Computed values

## bare Mo(110) surface, MoOF4 adsorbed on a full inhibitor layer of acetylacetone (enol) (bound by Hacac → C5H7O2* + ½ H2; 3.3 per nm²), 1.54 nm² surface unit cell
optB88-vdW//r2SCAN+rVV10 results
remark: not checked against measurements; the adsorbed precursor is ionized, so this holds only at about one per cell
energy change on adsorption of the intact molecule (negative if bound): -1.27 eV

## pair of neutral P and Hf atoms in vacuum, head-on approach along the lowest potential curve found, at the stated c.m. energy
scalar-relativistic ωB97M-V results
remark: not checked against measurements; lacks spin-orbit coupling, which matters here
distance of closest approach at 1 eV: 1.735 Å
distance of closest approach at 3 eV: 1.672 Å
distance of closest approach at 10 eV: 1.524 Å
distance of closest approach at 30 eV: 1.310 Å
distance of closest approach at 100 eV: 1.041 Å
distance of closest approach at 300 eV: 0.801 Å

## SiHCl3* ⟶ SiCl3* + H* at the Si-terminated (011) facet of IrSi (lattice constants b < a < c)
harmonic transition-state theory on rev-vdW-DF2 results
remark: this method missed its lab check on barriers
log10 of the forward rate constant in s⁻¹ at 200 °C: 11.7
log10 of the forward rate constant in s⁻¹ at 300 °C: 11.7
log10 of the forward rate constant in s⁻¹ at 400 °C: 11.8
log10 of the reverse rate constant in s⁻¹ at 300 °C, per site at unit coverages: 0.0
log10 of the reaction probability per gas-surface collision at 300 °C: -0.5

## gas-phase ion-pair formation e⁻ + B(vinyl) → B⁺ + C2H3⁻ + e⁻
B2GP-PLYP-D3(BJ)//ωB97X-D3(BJ) results
remark: not checked against measurements
thermochemical threshold at 0 K: 12.07 eV

## oxygen interstitial (O_i) in a-In-Ga-Zn-O with In:Ga:Zn = 1:3:6, at a site where it rests at charge 0 as a peroxide ion, with O bonded to Ga at 1.93 Å, Ga at 1.95 Å, and O bonded to Zn at 1.97 Å, Zn at 2.05 Å
HSE06 (relaxed in HSE06) results
remark: a learned potential made the glass; not checked against measurements, and a related check on crystals missed; the RPA puts such levels lower in energy; one site in one model
(0/2−) thermodynamic transition level below the conduction band edge: 1.22 eV

## amorphous oxide with a metal composition of In:Ga:Zn = 1:2:1, In atom (bonded to 6 O; 3.59 Å from the defect) at interstitial H (charge -1; as H on metal; nearest metals Zn at 1.7 Å, Ga at 1.9 Å, Zn at 2.6 Å, Ga at 2.9 Å and In at 3.0 Å)
DFT (r2SCAN) results
remark: not checked against measurements; a learned potential made the glass; usually not the lowest form at this charge; includes a lasting rearrangement of the glass; without the cell's charged background, about 0.2 eV higher per unit of positive charge; with the core hole its sign may differ
initial-state In 1s binding energy relative to the average for indium in the defect-free film: -1.17 eV
initial-state indium 1s core-electron binding energy minus that of the same atom without the defect: -0.65 eV

## Si DB (SiO2≡Si•) near the SiO2/strained Si0.75Ge0.25(110) interface (Si0.75Ge0.25 lattice-matched to Si), 1.4 Å into the amorphous SiO2 from interface 1, total charge 0, reaction: Si-H + HF → Si-F + H2
HSE06 + transition-state theory with a kT/h prefactor results
remark: one path at one site in one model; the products have a lower arrangement; not checked against measurements
log10(k_reverse [s⁻¹]) at 125 °C, incl. ZPE: -12.8
log10(k_reverse [s⁻¹]) at 400 °C, incl. ZPE: -2.1

## molybdenum-doped SnO2 (space group P42/mnm) with 4.17% of the tin substituted (1.1×10²¹ dopant atoms/cm³), periodic dopants in charge state q = 0, undoped lattice parameters from r2SCAN, w/o SOC
LAK on r2SCAN geometries results
remark: not checked against measurements
calculated mean energy of the lowest majority-spin Mo d level in the gap (above the valence band edge): 1.28 eV
calculated bottom of the lowest majority-spin Mo d level in the gap (above the valence band edge): 1.28 eV
calculated top of the lowest majority-spin Mo d level in the gap (above the valence band edge): 1.29 eV
filling of the lowest majority-spin Mo d level in the gap: 100 %
share on Mo of the lowest majority-spin Mo d level in the gap: 76 %

## the gas-phase reaction Al(hfac)(CH3)2 → Al(hfac)(CH3) + CH3, hfac: hexafluoroacetylacetonate
r2SCAN+rVV10//PBE0-D3(BJ) results
remark: not checked against measurements
298 K enthalpy of reaction: 235.7 kJ mol⁻¹

## Cu2O(100) with a bridging OH density of 5.6 nm⁻², as a model of the native oxide on Cu, reaction RuO4 → RuO3* + O*, 1.43 nm² surface unit cell
rev-vdW-DF2//r2SCAN+rVV10 results
remark: not checked against measurements; its electronic state is in doubt
reaction energy from the separated reactants to the adsorbed products: -0.47 eV

## Heusler Ni2HfAl (space group Fm-3m)
PBEsol + Boltzmann transport results
remark: the same calculation in r2SCAN missed its lab check; the mean free path is too short for Boltzmann transport to be reliable
phonon-limited electrical resistivity at 295 K: 35.7 μΩ-cm
phonon-limited electrical resistivity at 373 K: 45.3 μΩ-cm
phonon-limited electrical resistivity at 673 K: 80.2 μΩ-cm

## TaC (space group Fm-3m), randomly placed Ta vacancies, 5.8 per 100 lattice sites, or 12% of the Ta sites
r2SCAN on PBEsol geometries results
remark: some light atoms bonded to each other
rough proportion of the projected density of states (PDOS) at the Fermi energy due to tantalum: 77 %
rough proportion of the projected density of states (PDOS) at the Fermi energy due to carbon: 23 %